Simulation summary

At the BSE on r2SCAN level, Ruddlesden-Popper Ba2O4Sn (#139) shows a linear dichroism of the O K edge of 1.67 Mb and a depth of the O K edge's first peak under the conduction band by the Bethe-Salpeter equation of -0.3 eV.
At the r²SCAN level, BrGd3O8Si2 (#46) shows a bulk modulus of 105 GPa.
At the r2SCAN+rVV10 level, the (10-14) facet of NaSbTe2 (#166) shows an ionization potential of 4.7 eV.
At the r²SCAN level, C2SiV4 (#63) shows a density of 5.59 g/cm³, an energy above competing phases of 54 meV/atom, a cohesive energy of 6.12 eV/atom and a states at Fermi level of 0.53 per eV per atom.